crystal	space group	case	method	remark	result
periclase (MgO)	-	B–Ti complex (B$_\text{Mg}$–Ti$_\text{Mg}$), in its lowest form at each charge	r2SCAN	not checked against measurements	(1+/2+) defect level above the top of the valence band 4.14 eV; pressure coefficient of ε(+2/+1) − E$_V$ 5 meV/GPa; d(E$_C$ − E$_T$)/dp, +2/+1 level 56 meV/GPa
c-BN	-	interstitial Ta	r²SCAN with HSE06 band edges	a lower state may be missing; not converged with the cell's size; spin-orbit coupling matters here, and is left out; less sure for a partly filled d or f shell; the host's gap may be too narrow; the guest may have taken a host atom's site	(0/1+) defect level above the top of the valence band 3.72 eV; donor ionization energy (0/1+) 2.07 eV; acceptor ionization energy (1-/0) 5.60 eV; (1-/0) defect level below the bottom of the conduction band 0.19 eV
adsorbed Ni atom on suspended monolayer SnSe with the puckered, black-phosphorus-like structure	-	-	HSE06	the same atoms are lower as another defect; such values missed their lab check	(0/1+) defect level above the top of the valence band 0.77 eV; donor ionization energy (0/1+) 0.83 eV; (+1/0) transition level referenced to vacuum -4.01 eV; acceptor ionization energy (1-/0) 1.35 eV; (1-/0) defect level below the bottom of the conduction band 0.25 eV; (0/-1) transition level referenced to vacuum -3.43 eV
an extra Ge atom in organosilicate glass (SiCOH) with CH2 as a quarter of its bridges	-	mean over cells' lowest sites	DD-PBE0 on r²SCAN geometries	not checked against measurements; the glass is a bond-switching model	(1+/2+) defect level above the top of the valence band 2.85 eV; (0/1+) defect level above the top of the valence band 3.39 eV
excess Mn atom dissolved in fluorosilicate glass (SiOF) at 7% F	-	mean over cells' lowest sites	r²SCAN+rVV10 on r²SCAN geometries	not checked against measurements; the glass is a bond-switching model	(1+/2+) defect level above the top of the valence band 3.08 eV; (0/1+) defect level above the top of the valence band 3.43 eV
sinoite (Si$_2$N$_2$O)	-	F–F complex (F$_\text{O}$–F$_\text{O}$), in its lowest form at each charge	DD-r²SCAN	the pair may not be bound; its two charges lie on unlike sites or axes; not checked against measurements	(0/2+) defect level above the top of the valence band 4.25 eV; pressure coefficient of ε(+2/0) − E$_V$ -9 meV/GPa; d(E$_C$ − E$_T$)/dp, +2/0 level 72 meV/GPa
orthorhombic Sb2Se3	Pnma	Pd on Sb's site, on the 4c site with 5 Se neighbours at a mean 2.84 Å	G0W0 from r²SCAN + r²SCAN+rVV10 relaxation energies	less sure for a partly filled d or f shell; not converged with the cell's size; not checked against measurements	(0/1+) defect level above the top of the valence band 0.28 eV; acceptor ionization energy (1-/0) 0.63 eV; (3-/1-) defect level above the top of the valence band 1.05 eV
AlGaSb$_2$	P$\bar{4}$m2, No. 115	Li substitutional on Al, an ordered alloy	DD-RSH-CAM	spin-orbit coupling matters here, and is left out; may be too deep	(2-/1-) defect level above the top of the valence band 0.47 eV; (2-/1-) defect level below the bottom of the conduction band 0.69 eV
Nb interstitial inside the layer of free-standing monolayer 2H-WS$_2$	-	-	HSE06	the same atoms are lower as another defect; such values missed their lab check	(0/1+) defect level above the top of the valence band 0.40 eV; donor ionization energy (0/1+) 1.96 eV; (+1/0) transition level referenced to vacuum -5.71 eV; acceptor ionization energy (1-/0) 1.39 eV; (1-/0) defect level below the bottom of the conduction band 0.97 eV; (0/-1) transition level referenced to vacuum -4.73 eV
Mg atom dissolved interstitially in amorphous Si$_4$O$_5$N$_2$	-	mean over cells' lowest sites	DD-PBE0 on r²SCAN geometries	not checked against measurements; a learned potential made the glass; this method may prefer other sites	(0/2+) defect level above the top of the valence band 3.71 eV
monoclinic HfO2	P21/c	Al on Hf's site next to W on Hf's site, in its lowest form at each charge	r2SCAN	its two charges lie on unlike sites or axes; not checked against measurements	(0/1+) defect level above the top of the valence band 2.62 eV; pressure coefficient of ε(+1/0) − E$_V$ 4 meV/GPa; d(E$_C$ − E$_T$)/dp, +1/0 level 2 meV/GPa
cristobalite-like GeSe$_2$	I$\bar{4}$2d, No. 122	Ca substitutional on Ge	DD-RSH-CAM	-	(2-/0) defect level above the top of the valence band 1.46 eV; (2-/0) defect level below the bottom of the conduction band 1.39 eV